{"formula": "ZrSn3Se8", "sg": "P2/m", "case": "atomically thin sheet, 1 ML", "xc": "SOGGA", "E_vac − E_CBM [eV]": 5.74}
{"formula": "Rb2LiCrI6", "case": "(10-10) film, about 14 Å thick (on the ordered crystal's own axes), with Br for the outermost I", "xc": "SOGGA", "E_vac − E_CBM [eV]": 3.87}
{"formula": "Cs5CuBi2", "sg": "R-3m", "case": "(11-20) surface, 16.1 Å slab", "xc": "GGA-PBEsol", "E_vac − E_CBM [eV]": 2.03}
{"formula": "ordered Mg0.25Zn0.75Te", "case": "(11-20) surface slab, ~11 Å thick, outermost Te replaced by S", "xc": "HSE06 hybrid DFT", "E_vac − E_CBM [eV]": 2.94}
{"formula": "Ga2NP", "case": "(110) surface slab, about 9 Å thick, orientation given in the ordered crystal's axes, with antimony in place of the outermost phosphorus", "xc": "r2SCAN-L", "E_vac − E_CBM [eV]": 3.70}
{"formula": "ordered MgS0.2Te0.8", "sg": "I-4m2", "case": "(100) surface, 9.0 Å slab", "xc": "HSE06 hybrid DFT", "remark": "doubtful: the cells may differ in a second way, such as a distortion that only some of them made, so their differences needn't come from the stated change", "E_vac − E_CBM [eV]": 3.06}
{"formula": "Ca3Ag2F8", "sg": "P2/m", "case": "(001) surface, 9.6 Å film", "xc": "HSE03+SOC", "E_vac − E_CBM [eV]": 3.06}
{"formula": "Zn3SSeTe", "sg": "Imm2", "case": "(100) surface, 8.1 Å slab", "xc": "r2SCAN+D3(BJ)", "E_vac − E_CBM [eV]": 3.53}
{"formula": "GaAl2N2P", "sg": "P3m1", "case": "(11-20) surface, 5.0 Å film", "xc": "GGA-PBEsol", "E_vac − E_CBM [eV]": 4.28}
{"formula": "SnSSe", "sg": "C2/m", "case": "atomically thin sheet, 1 ML", "xc": "r2SCAN+D3(BJ)-ATM", "E_vac − E_CBM [eV]": 5.27}
{"formula": "ordered Ba0.25Sr0.75S", "sg": "P4/mmm", "case": "(110) surface, 15.2 Å slab", "xc": "GGA-PBEsol", "E_vac − E_CBM [eV]": 2.24}
{"formula": "RbSnCl2I", "sg": "P21/m", "case": "(001) surface, 8.2 Å film", "xc": "r2SCAN meta-GGA", "E_vac − E_CBM [eV]": 2.87}
{"formula": "HgGeSe", "sg": "Pmn21", "case": "(110) surface, 13.3 Å film", "xc": "HSE12", "E_vac − E_CBM [eV]": 4.41}
{"formula": "wurtzite CuH", "case": "(11-20) surface, 4.2 Å slab", "xc": "rSCAN", "E_vac − E_CBM [eV]": 3.75}
{"formula": "Cu2ZrS3", "sg": "C2/m", "case": "(100) surface, 9.1 Å slab", "xc": "HSE06 hybrid DFT", "E_vac − E_CBM [eV]": 3.71}
{"formula": "Cu2HfSe2Te", "sg": "C2/m", "case": "(110) surface, 7.7 Å slab", "xc": "GGA-PBEsol", "E_vac − E_CBM [eV]": 4.23}